## Au2HgSiS2Se2 (C2, no. 5)
rev-vdW-DF2 results
remark: doubtful
hole effective mass (harmonic mean over directions): 0.907 mₑ

## NaInGeF6 (P312, no. 149)
DFT-r2SCAN results
hole effective mass (harmonic mean over directions): 1.498 mₑ

## CaPbSeO6 (P312, no. 149)
DFT-r2SCAN results
remark: doubtful
hole effective mass (harmonic mean over directions): 4.612 mₑ

## Be3CdZn2Se6 (P3m1, no. 156)
OFR2 results
hole effective mass (harmonic mean over directions): 0.493 mₑ

## As2OSe2 (C2/m, no. 12)
HSE06+D3(BJ) results
hole effective mass (harmonic mean over directions): 0.485 mₑ
highest Gamma-point phonon wavenumber of the calculated cell: 678.2 cm⁻¹

## PbCd2Se2S (Cm)
MS1 results
remark: doubtful
hole effective mass (harmonic mean over directions): 1.016 mₑ

## YAsO2S (P3m1, no. 156)
TASK results
hole effective mass (harmonic mean over directions): 0.671 mₑ

## YSi2TaO8 (I-4, no. 82)
r2SCAN+rVV10 results
hole effective mass (harmonic mean over directions): 1.564 mₑ